DFT results

r2SCAN+rVV10 run on Al₇BeLi₃MgSb₄Te₈ (space group #1), (010) surface plane finished: surface energy γ = 0.3 J/m2
r2SCAN+rVV10 run on Ge₂In₂SeTe (space group #160), (0001) surface plane finished: surface energy γ = 0.1 J/m2
r2SCAN run on Bi₅O₁₂Ru₂ (space group #12), (001) surface plane (remark: may be polar) finished: surface energy γ = 0.4 J/m2
r2SCAN run on CaSi2S5 (space group C2/m), (110) surface (remark: perhaps lowered by a distortion) finished: surface energy γ = 0.2 J/m2
r2SCAN run on CdMg₂S₃ (space group #164), (10-13) surface plane finished: surface energy γ = 0.6 J/m2
r2SCAN+rVV10 run on MgO₆Pb₂Te (space group #148), (20-25) surface plane (remark: perhaps lowered by a distortion) finished: surface energy γ = 1.2 J/m2
r2SCAN run on Ce₄GdRb₇S₁₂ (space group #10), (131) surface plane finished: surface energy γ = 0.3 J/m2
r2SCAN+rVV10 run on B₄Bi₂Hf₈Pb₃Tl₃ (space group #25), (010) surface plane finished: surface energy γ = 0.5 J/m2
r2SCAN+rVV10 run on Hg₅K₁₆Te₈ (space group #123), (100) surface plane finished: surface energy γ = 0.3 J/m2
r2SCAN run on MgCr3N4 (space group P21/m), (011) surface finished: surface energy γ = 1.6 J/m2
PBEsol run on BiPt₃Sb₂ (space group #63), (150) surface plane finished: surface energy γ = 0.8 J/m2
r2SCAN+rVV10 run on LaSe₄Y₃ (space group #194), (10-11) surface plane finished: surface energy γ = 1.0 J/m2
r2SCAN run on O₆Ti₃V (space group #148), (0001) surface plane finished: surface energy γ = 1.4 J/m2
r2SCAN+rVV10 run on Be₄PoTe₃ (space group #31), (120) surface plane finished: surface energy γ = 0.5 J/m2
r2SCAN run on AgGaO₅ScY (space group #157), (2-1-11) surface plane finished: surface energy γ = 1.3 J/m2
r2SCAN run on hexagonal NbSi₂, (0001) surface plane finished: surface energy γ = 2.4 J/m2